Simulation summary

r2SCAN predicts that ScPdZn11 [C2/m] has a resistivity–mean free path product along the worst axis of 13.7 ×10⁻¹⁶ Ω m².
r2SCAN predicts that DyRu3B2 [#191] has a resistivity–mean free path product along the worst axis of 12.9 ×10⁻¹⁶ Ω m².
r2SCAN predicts that CrWB$_2$ [No. 109] has a resistivity–mean free path product along the worst axis of 19.6 ×10⁻¹⁶ Ω m².
r2SCAN predicts that CuZr$_4$C$_2$ [No. 63] has a resistivity–mean free path product along the worst axis of 33.7 ×10⁻¹⁶ Ω m².
r2SCAN gives ScMgZrPd [P4mm] a resistivity–mean free path product along the worst axis of 14.9 ×10⁻¹⁶ Ω m².
r2SCAN gives MgPt2Sn2 [Pmmn] a resistivity–mean free path product along the worst axis of 35.9 ×10⁻¹⁶ Ω m².
r2SCAN gives Ga$_2$RuMg$_3$ [No. 71] a resistivity–mean free path product along the worst axis of 21.0 ×10⁻¹⁶ Ω m².
r2SCAN gives Ga$_3$Pt$_4$La$_2$ [No. 64] a resistivity–mean free path product along the worst axis of 30.7 ×10⁻¹⁶ Ω m².
r2SCAN predicts that Al$_2$Pd$_8$Ta [No. 71] has a resistivity–mean free path product along the worst axis of 26.0 ×10⁻¹⁶ Ω m².
r2SCAN predicts that Y4Rh3Au [P4/mmm] has a resistivity–mean free path product along the worst axis of 12.7 ×10⁻¹⁶ Ω m².
r2SCAN gives ZnGeAs$_2$ [No. 160] a resistivity–mean free path product along the worst axis of 122 ×10⁻¹⁶ Ω m².
r2SCAN gives Ta$_3$CaS$_6$ [No. 193] a resistivity–mean free path product along the worst axis of 131 ×10⁻¹⁶ Ω m².
r2SCAN predicts that Sc4PbC2Bi [P-6m2] has a resistivity–mean free path product along the worst axis of 176 ×10⁻¹⁶ Ω m².
r2SCAN predicts that Re$_2$Sr$_3$O$_9$ [No. 166] has a resistivity–mean free path product along the worst axis of 182 ×10⁻¹⁶ Ω m².
r2SCAN predicts that Sn$_4$Cu$_2$La$_3$ [No. 12] has a resistivity–mean free path product along the worst axis of 45.9 ×10⁻¹⁶ Ω m².
r2SCAN+rVV10 gives Rh$_2$Pt$_3$Se$_{10}$ [No. 164] a resistivity–mean free path product along the worst axis of 226 ×10⁻¹⁶ Ω m².